Calculated properties

CoLa4Te2 in I4/mmm, tetragonal by PET-OMat-S (machine-learned potential) => formation enthalpy -0.9 eV atom⁻¹
CuH3NCl in I213, neutral Cl vacancy, 48-atom cell, from the pure elements by r2SCAN+D3(BJ)-ATM => formation energy 4.3 eV